DFT results

We ran r2SCAN+rVV10 on the (2 1 1) surface plane of (BF3)(CF4)2(ClO2F) (space group P1) and found that its surface energy is 0.09 J/m2.
When a (0001)-oriented KAu8Ga14 surface (space group P-3m1) (a different cut) is calculated with r2SCAN+rVV10, the surface energy is 0.65 J/m2.
When the (011) surface of MgAlIrS4 (space group Imma) is calculated with DFT (r2SCAN), the surface energy is 0.80 J/m2.
We ran r2SCAN+rVV10 on a (0 0 1)-oriented TlRuI3 surface (space group Pnma) and found that its surface energy is 0.26 J/m2.
When a (1 0 4)-oriented CsV3O8 surface (space group P21/m) is calculated with r2SCAN+U, the surface energy is 0.27 J/m2.
When the (11-21) surface of hexagonal NiSe (space group P63/mmc) is calculated with DFT (r2SCAN) (remark: may be polar), the surface energy is 0.80 J/m2.
We ran DFT (r2SCAN) on the (113) surface of Dy3Er3Pb2B2 (space group Amm2) and found that its surface energy is 1.03 J/m2.
We ran DFT (r2SCAN) on a (1 1 1)-oriented Li2PdGa surface (space group F-43m) and found that its surface energy is 0.77 J/m2.
We ran r2SCAN+rVV10 on a (1 0 2)-oriented LiAgGa2S4 surface (space group I-4) and found that its surface energy is 0.70 J/m2.
When the (111) surface of Cu12Si3S8 (space group Fm-3m) is calculated with DFT (r2SCAN), the surface energy is 0.30 J/m2.
When a (11-20)-oriented CsNaY3(O2)F9 surface (space group P-6m2) is calculated with r2SCAN+rVV10, the surface energy is 0.78 J/m2.
We ran DFT (r2SCAN) on a (0 1 1)-oriented HgS surface (space group Pnma) and found that its surface energy is 0.16 J/m2.
We ran DFT (r2SCAN) on a (0 1 0)-oriented K3Pb5ThF17 surface (space group P1) and found that its surface energy is 0.35 J/m2.
When a (1 1 2)-oriented SrCu2Si2 surface (space group I4/mmm) is calculated with DFT (r2SCAN), the surface energy is 1.04 J/m2.
When the (01-12) surface of GaSCl (space group P3m1) is calculated with r2SCAN+rVV10, the surface energy is 0.40 J/m2.
When the (010) surface of Sc5SiTe5 (space group C2/m) is calculated with r2SCAN+rVV10, the surface energy is 0.54 J/m2.